DFT results

1. Zr2VSe6 (R-3): HSE06+D3(BJ) net magnetic moment μ 0.11 μ_B/atom
2. hexagonal Co3Zn (11-20) surface (P-6m2), 6.3 Å slab: PBEsol net magnetic moment μ 1.19 μ_B/atom
3. monoclinic NaMn3O6 (010) surface (C2/m), 16.9 Å slab: HSE06 net magnetic moment μ 0.90 μ_B/atom
4. hexagonal Co4Ni3 (P6_3/m): HSEsol net magnetic moment μ 1.48 μ_B/atom
5. triclinic CoNi2B (P1): HISS net magnetic moment μ 0.70 μ_B/atom
6. monoclinic Mo2VSe6 (Cm): BEEF-vdW net magnetic moment μ 0.07 μ_B/atom
7. tetragonal Ba2CoN2 (I4/mmm): r2SCAN net magnetic moment μ 0.59 μ_B/atom
8. monoclinic Ba2CuP2O8 (001) surface (C2/m), 6.6 Å slab: r2SCAN (remark: not the ground state) net magnetic moment μ 0.08 μ_B/atom
9. CdCl2-type CoCl2 (R-3m), sheet, 2 layers: r2SCAN+SOC net magnetic moment μ 1.00 μ_B/atom
10. orthorhombic Cr2Se2ClI (Pmm2), two-dimensional crystal, layer number N = 1: MS-B86bl net magnetic moment μ 1.00 μ_B/atom
11. tetragonal RuCo2Cu (I-4m2): r2SCAN net magnetic moment μ 1.41 μ_B/atom
12. orthorhombic Co4Ni (001) surface (Immm), 12.2 Å slab: r2SCAN net magnetic moment μ 1.59 μ_B/atom
13. tetragonal Co5Pd (P4/mmm): r2SCAN net magnetic moment μ 1.59 μ_B/atom
14. monoclinic Pt6Ni5Al (C2/m): BEEF-vdW net magnetic moment μ 0.36 μ_B/atom
15. Sm2SbO2 (I4/mmm), (101) surface, 3.7 Å film: PBEsol net magnetic moment μ 1.97 μ_B/atom
16. orthorhombic USi (uranium monosilicide) (Pnma), (010) face, 5.2 Å slab: PBEsol net magnetic moment μ 0.82 μ_B/atom
17. rhombohedral DyTlSe2 (R-3m): HSE06 net magnetic moment μ 1.24 μ_B/atom
18. monoclinic Co2Ni8Zn (100) surface (C2/m), 18.2 Å slab: HISS (remark: doubtful: the cells may be in different spin or electronic states, so their differences needn't come from the stated change) net magnetic moment μ 0.95 μ_B/atom
19. PuOsB4 (Cmmm): HISS (remark: not the ground state) net magnetic moment μ 0.83 μ_B/atom
20. tetragonal FePt4Pd4 (110) surface (I4/mmm), 11.6 Å slab: r2SCAN net magnetic moment μ 0.68 μ_B/atom
21. triclinic Fe5Co (P-1): LDA net magnetic moment μ 2.42 μ_B/atom
22. MgZr3Co2 (P4/mmm), (101) surface, 5.9 Å film: PBEsol net magnetic moment μ 0.00 μ_B/atom
23. MoCo2 (Cmcm), (001) surface, 4.1 Å film: PBEsol+SOC net magnetic moment μ 0.21 μ_B/atom
24. hexagonal FeNi2 (10-10) surface (P-62m), 11.7 Å slab: HSE12 (remark: doubtful: the cells may be in different spin or electronic states, so their differences needn't come from the stated change) net magnetic moment μ 1.60 μ_B/atom
25. monoclinic Mn3Co2 (001) surface (C2/c), 5.8 Å slab: PBEsol (remark: doubtful) net magnetic moment μ 1.39 μ_B/atom
26. trigonal Mg2MnPd3 (10-10) surface (P-3m1), 3.8 Å slab: HSE06 (remark: not the ground state) net magnetic moment μ 0.84 μ_B/atom
27. triclinic NiV2F12 (P-1), two-dimensional crystal, layer number N = 1: HSE06 net magnetic moment μ 0.13 μ_B/atom
28. Fe3Al2 (Fdd2), (010) surface, 12.3 Å film: HSE06 (remark: doubtful: the cells may differ in a second way, such as a distortion that only some of them made, so their differences needn't come from the stated change) net magnetic moment μ 1.53 μ_B/atom
29. monoclinic SrCuMnTe3 (001) surface (P2_1/m), 9.0 Å slab: PBEsol net magnetic moment μ 0.67 μ_B/atom
30. Mn2Fe3Al4 (P-3m1), (10-10) surface, 7.1 Å film: HSE06 net magnetic moment μ 1.59 μ_B/atom
31. orthorhombic Mn2CoNi3Au2N (Fmm2): r2SCAN net magnetic moment μ 1.13 μ_B/atom
32. tetragonal CsCo2S2 (I4/mmm): HSE12s net magnetic moment μ 1.00 μ_B/atom